Simulation summary

formula & symmetry & method & result \\
\hline
Ag2POF5 & Imm2 & r²SCANh & computed minimum vertical band gap 3.397 eV \\
Na$_4$Au$_2$PSb & Amm2, No. 38 & MS1 & harmonic mean of the directional hole effective masses 0.216 m_0 \\
Y$_6$TeS$_{12}$ & R$\bar{3}$, No. 148 & r2SCAN & shear modulus (VRH average) 23.98 GPa; Young's modulus (Voigt–Reuss–Hill average) 64.47 GPa; C$_{11}$ 105.4 GPa; C$_{12}$ 60.87 GPa; C$_{13}$ 50.31 GPa; C$_{33}$ 90.26 GPa \\
CsTl2BiF6 & R3 & r2SCAN & formation energy -2.38 eV/atom \\